First-principles data

formula, case, theory, remark, bonded C–O distance [angstrom], min. C-C bond distance [angstrom], maximum C–C bond length [angstrom], height above the topmost non-hydrogen atom of the adsorbate-free surface [angstrom]
"aminated monoclinic HfO2(001), with 3.8 bridging NH2 and 3.8 bridging OH per nm²", "C atom (bonded to O and 2 C; one of 2 alike) of intact adsorbed acetylacetone (enol), coverage 0.95 per nm²", r2SCAN+rVV10, "the surface is metastable, as it has a lower form; at best metastable, as a reacted form is lower", 1.32, 1.37, 1.48, 2.7
"TiO2(101) (anatase, clean surface)", "C atom (bonded to O and 2 C) of intact adsorbed hexafluoroacetylacetone (enol), coverage 0.86 per nm²", r2SCAN+rVV10, "at best metastable, as a reacted form is lower", 1.33, 1.34, 1.51, 1.9